Simulation summary

When (0001)-oriented wurtzite AlN between short-circuited titanium-terminated TiN(111) electrodes (16 cation planes thick, rock-salt TiN strained to fit the film, abrupt single-domain model) is calculated with r²SCAN+rVV10 (remark: not checked against measurements; sensitive to spin), the internal electric field along the film normal (positive along the polarization) is 1.0 MV/cm.

We ran LDA on r²SCAN+rVV10 geometries on a polar tetragonal (P4mm) PbTiO3(001) slab between the (001) faces of two short-circuited platinum electrodes (25 cation planes thick, ending in PbO, fcc Pt strained to fit the film, abrupt single-domain model) (remark: not checked against measurements) and found that its internal electric field along the film normal (positive along the polarization) is -0.7 MV/cm.

We ran TASK on r²SCAN+rVV10 geometries on a shorted capacitor of wurtzite AlN (0001) between IrO2-ended SrIrO3(001) electrodes (8 cation planes thick, cubic perovskite SrIrO3 strained to fit the film, single domain) (remark: not checked against measurements; an electrode reconstructed; an interface reacted) and found that its internal electric field along the film normal (positive along the polarization) is -3.1 MV/cm.

We ran r²SCAN+rVV10 on a SrRuO3/t-PbTiO3 (P4mm)/SrRuO3 (001) junction with RuO2-terminated electrodes at zero bias (short circuit) (13 cation planes thick, ending in PbO, cubic perovskite SrRuO3 strained to fit the film, abrupt single-domain model) (remark: not checked against measurements; a band edge is near the Fermi level in r2SCAN+rVV10, so carriers may spill into the film) and found that its internal electric field along the film normal (positive along the polarization) is -4.4 MV/cm.

When a shorted capacitor of tetragonal (P4mm) BaTiO3 (001) between Ag(001) electrodes (16 cation planes thick, ending in TiO2 below and BaO above, fcc Ag strained to fit the film, abrupt single-domain model, polarized toward the top interface, reached by spontaneous reversal from the opposite polarity) is calculated with LDA on r²SCAN+rVV10 geometries (remark: not checked against measurements; carriers spilled into the film in r2SCAN+rVV10, so barriers and fields reflect a pinned band edge, not the interface), the internal electric field along the film normal (positive along the polarization) is 0.1 MV/cm.

We ran LDA on r²SCAN+rVV10 geometries on an MFM capacitor at V = 0 (film: Pca21 Hf0.5Zr0.5O2 (001), both electrodes: Mo (110)) (8 cation planes thick, ordered alloy, bcc Mo strained to fit the film, abrupt single-domain model, polarization counted from cubic fluorite, with 1/2 O added and 1/2 H added for each outermost cation at its top interface, polarized away from the top interface) (remark: not checked against measurements) and found that its internal electric field along the film normal (positive along the polarization) is -2.0 MV/cm.

We ran RPBE on r²SCAN+rVV10 geometries on a wurtzite-phase AlN(0001) film with top and bottom NbN(110) electrodes shorted together (8 cation planes thick, rock-salt NbN strained to fit the film, abrupt single-domain model) (remark: not checked against measurements) and found that its internal electric field along the film normal (positive along the polarization) is -3.8 MV/cm.

We ran PBEsol on r²SCAN+rVV10 geometries on an MFM capacitor at V = 0 (film: Pca21 Hf0.5Zr0.5O2 (111), both electrodes: Ru (0001)) (6 cation planes thick, ordered alloy, hcp Ru strained to fit the film, abrupt single-domain model, polarization counted from cubic fluorite, with 1/2 O added for each outermost cation at its top interface, polarized toward the top interface) (remark: not checked against measurements) and found that its internal electric field along the film normal (positive along the polarization) is 3.3 MV/cm.

We ran LDA on r²SCAN+rVV10 geometries on an MFM capacitor at V = 0 (film: Pca21 HfO2 (001), both electrodes: Hf (0001)) (8 cation planes thick, hcp Hf strained to fit the film, abrupt single-domain model, polarization counted from cubic fluorite) (remark: not checked against measurements; the electrode is strained by up to 5.6%) and found that its internal electric field along the film normal (positive along the polarization) is 2.4 MV/cm.

We ran PBEsol on r²SCAN+rVV10 geometries on an MFM capacitor at V = 0 (film: Pca21 ZrO2 (001), both electrodes: Rh (111)) (8 cation planes thick, fcc Rh strained to fit the film, abrupt single-domain model, polarization counted from cubic fluorite) (remark: not checked against measurements) and found that its internal electric field along the film normal (positive along the polarization) is 2.0 MV/cm.

When a SrMoO3/t-BaTiO3 (P4mm)/SrMoO3 (001) junction with MoO2-terminated electrodes at zero bias (short circuit) (17 cation planes thick, ending in BaO, cubic perovskite SrMoO3 strained to fit the film, abrupt single-domain model) is calculated with TASK on r²SCAN+rVV10 geometries (remark: not checked against measurements; carriers spilled into the film in r2SCAN+rVV10, so barriers and fields reflect a pinned band edge, not the interface), the internal electric field along the film normal (positive along the polarization) is -2.0 MV/cm.

We ran LDA on r²SCAN+rVV10 geometries on (0001)-oriented wurtzite AlN between short-circuited cobalt-terminated CoAl(001) electrodes (8 cation planes thick, CsCl-type CoAl strained to fit the film, abrupt single-domain model) (remark: not checked against measurements) and found that its internal electric field along the film normal (positive along the polarization) is -3.0 MV/cm.

We ran LDA on r²SCAN+rVV10 geometries on a short-circuited TiN(111)/Hf0.5Zr0.5O2(001)/TiN(111) capacitor with a polar Pca2_1 film and Ti-terminated electrodes (10 cation planes thick, ordered alloy, rock-salt TiN strained to fit the film, abrupt single-domain model, polarization counted from cubic fluorite) (remark: not checked against measurements; the film became distorted at an interface) and found that its internal electric field along the film normal (positive along the polarization) is -1.1 MV/cm.

We ran LDA on r²SCAN+rVV10 geometries on a shorted capacitor of wurtzite Al0.67Sc0.33N (0001) between Al(111) electrodes (8 cation planes thick, ordered alloy with zigzag chains of the rarer cation, fcc Al strained to fit the film, abrupt single-domain model, with 1/3 H added for each outermost cation at its top interface, polarized away from the top interface) (remark: not checked against measurements; an electrode reconstructed) and found that its internal electric field along the film normal (positive along the polarization) is 0.6 MV/cm.

We ran r²SCAN+rVV10 on a shorted capacitor of tetragonal (P4mm) KNbO3 (001) between TiC(001) electrodes (17 cation planes thick, ending in KO, rock-salt TiC strained to fit the film, abrupt single-domain model) (remark: not checked against measurements; the electrode is strained by up to 8.1%; sensitive to the k-mesh; carriers spilled into the film in r2SCAN+rVV10, so barriers and fields reflect a pinned band edge, not the interface) and found that its internal electric field along the film normal (positive along the polarization) is -2.4 MV/cm.

We ran self-consistent HSE06 on r²SCAN+rVV10 geometries on a shorted capacitor of wurtzite GaN (0001) between Nb-ended NbN(111) electrodes (8 cation planes thick, rock-salt NbN strained to fit the film, single domain) (remark: not checked against measurements; an interface reacted; a band edge is near the Fermi level in r2SCAN+rVV10, so carriers may spill into the film; a hybrid is unreliable in the metal) and found that its internal electric field along the film normal (positive along the polarization) is -2.1 MV/cm.

We ran PBEsol on r²SCAN+rVV10 geometries on an MFM capacitor at V = 0 (film: Pca21 Hf0.5Zr0.5O2 (001), both electrodes: W (111)) (8 cation planes thick, ordered alloy, bcc W strained to fit the film, abrupt single-domain model, polarization counted from cubic fluorite) (remark: not checked against measurements; the electrode is strained by up to 6.7%) and found that its internal electric field along the film normal (positive along the polarization) is 3.3 MV/cm.

When a short-circuited capacitor of tetragonal P4mm PbTiO3(001) with VN(001) electrodes (17 cation planes thick, ending in PbO, rock-salt VN strained to fit the film, abrupt single-domain model) is calculated with RPBE on r²SCAN+rVV10 geometries (remark: not checked against measurements; the electrode is strained by up to 5.3%; carriers spilled into the film in r2SCAN+rVV10, so barriers and fields reflect a pinned band edge, not the interface), the internal electric field along the film normal (positive along the polarization) is 0.2 MV/cm.

We ran LDA on r²SCAN+rVV10 geometries on a metal-ferroelectric-metal stack of (001)-oriented Pca2_1 HfO2 and Ni-terminated NiSi2(001) at zero bias (8 cation planes thick, fluorite-type NiSi2 strained to fit the film, abrupt single-domain model, polarization counted from cubic fluorite) (remark: not checked against measurements; the electrode is strained by up to 6.7%) and found that its internal electric field along the film normal (positive along the polarization) is 0.7 MV/cm.

We ran LDA on r²SCAN+rVV10 geometries on a short-circuited TiN(111)/ZrO2(001)/TiN(111) capacitor with a polar Pca2_1 film and Ti-terminated electrodes (6 cation planes thick, rock-salt TiN strained to fit the film, abrupt single-domain model, polarization counted from cubic fluorite) (remark: not checked against measurements; the film is so thin that its interfaces distort its middle; a band edge may be pinned at the Fermi level) and found that its internal electric field along the film normal (positive along the polarization) is -1.8 MV/cm.

We ran TASK on r²SCAN+rVV10 geometries on the Al(111)/w-AlN(0001)/Al(111) capacitor in short circuit (8 cation planes thick, fcc Al strained to fit the film, abrupt single-domain model) (remark: not checked against measurements; an electrode reconstructed) and found that its internal electric field along the film normal (positive along the polarization) is 0.9 MV/cm.

We ran PBEsol on r²SCAN+rVV10 geometries on a shorted capacitor of tetragonal (P4mm) KNbO3 (001) between Ir(001) electrodes (17 cation planes thick, ending in NbO2, fcc Ir strained to fit the film, abrupt single-domain model) (remark: not checked against measurements; sensitive to the k-mesh; carriers spilled into the film in r2SCAN+rVV10, so barriers and fields reflect a pinned band edge, not the interface) and found that its internal electric field along the film normal (positive along the polarization) is -2.0 MV/cm.

When an MFM capacitor at V = 0 (film: Pca21 HfO2 (001), both electrodes: Ti (0001)) (8 cation planes thick, hcp Ti strained to fit the film, abrupt single-domain model, polarization counted from cubic fluorite) is calculated with TASK on r²SCAN+rVV10 geometries (remark: not checked against measurements), the internal electric field along the film normal (positive along the polarization) is -2.9 MV/cm.

When the Ir(111)/w-Al0.67Sc0.33N(0001)/Ir(111) capacitor in short circuit (8 cation planes thick, ordered alloy with zigzag chains of the rarer cation, fcc Ir strained to fit the film, abrupt single-domain model) is calculated with self-consistent HSE06 on r²SCAN+rVV10 geometries (remark: not checked against measurements; a hybrid is unreliable in the metal), the internal electric field along the film normal (positive along the polarization) is 2.1 MV/cm.

We ran PBEsol in Quantum ESPRESSO on r²SCAN+rVV10 geometries on (0001)-oriented wurtzite Al0.67Sc0.33N between short-circuited nitrogen-terminated VN(111) electrodes (8 cation planes thick, ordered alloy with zigzag chains of the rarer cation, rock-salt VN strained to fit the film, abrupt single-domain model) (remark: not checked against measurements; an electrode reconstructed; sensitive to spin) and found that its internal electric field along the film normal (positive along the polarization) is -0.2 MV/cm.

When a CoAl(110)/Pca2_1-Hf0.5Zr0.5O2(001)/CoAl(110) heterostructure under short-circuit boundary conditions (8 cation planes thick, ordered alloy, CsCl-type CoAl strained to fit the film, abrupt single-domain model, polarization counted from cubic fluorite) is calculated with RPBE on r²SCAN+rVV10 geometries (remark: not checked against measurements; the electrode is strained by up to 6.9%; sensitive to spin), the internal electric field along the film normal (positive along the polarization) is 4.5 MV/cm.

We ran self-consistent HSE06 on r²SCAN+rVV10 geometries on (0001)-oriented wurtzite AlN between short-circuited carbon-terminated TiC(111) electrodes (8 cation planes thick, rock-salt TiC strained to fit the film, abrupt single-domain model) (remark: not checked against measurements; a hybrid is unreliable in the metal) and found that its internal electric field along the film normal (positive along the polarization) is 16.7 MV/cm.

When a SrIrO3/t-PbZr0.5Ti0.5O3 (P4mm)/SrIrO3 (001) junction with IrO2-terminated electrodes at zero bias (short circuit) (17 cation planes thick, ending in PbO, ordered alloy, cubic perovskite SrIrO3 strained to fit the film, abrupt single-domain model) is calculated with PBEsol on r²SCAN+rVV10 geometries (remark: not checked against measurements; sensitive to spin), the internal electric field along the film normal (positive along the polarization) is -3.3 MV/cm.

When an MFM capacitor at V = 0 (film: Pca21 ZrO2 (001), both electrodes: Pt (111)) (8 cation planes thick, fcc Pt strained to fit the film, abrupt single-domain model, polarization counted from cubic fluorite) is calculated with PBEsol in Quantum ESPRESSO on r²SCAN+rVV10 geometries (remark: not checked against measurements; the electrode is strained by up to 5.3%; an electrode reconstructed), the internal electric field along the film normal (positive along the polarization) is 0.5 MV/cm.

We ran r²SCAN+rVV10 on (0001)-oriented wurtzite Al0.67Sc0.33N between short-circuited titanium-terminated TiN(111) electrodes (10 cation planes thick, ordered alloy with zigzag chains of the rarer cation, rock-salt TiN strained to fit the film, abrupt single-domain model) (remark: not checked against measurements; the electrode is strained by up to 5.6%) and found that its internal electric field along the film normal (positive along the polarization) is 4.9 MV/cm.

We ran LDA on r²SCAN+rVV10 geometries on a polar tetragonal (P4mm) PbTiO3(001) slab between the (001) faces of two short-circuited aluminum electrodes (17 cation planes thick, ending in PbO, fcc Al strained to fit the film, abrupt single-domain model) (remark: not checked against measurements; sensitive to the k-mesh; a band edge is near the Fermi level in r2SCAN+rVV10, so carriers may spill into the film) and found that its internal electric field along the film normal (positive along the polarization) is -1.0 MV/cm.

We ran r²SCAN+rVV10 on a SrIrO3/t-KNbO3 (P4mm)/SrIrO3 (001) junction with IrO2-terminated electrodes at zero bias (short circuit) (17 cation planes thick, ending in KO, cubic perovskite SrIrO3 strained to fit the film, abrupt single-domain model) (remark: not checked against measurements; sensitive to spin) and found that its internal electric field along the film normal (positive along the polarization) is -2.8 MV/cm.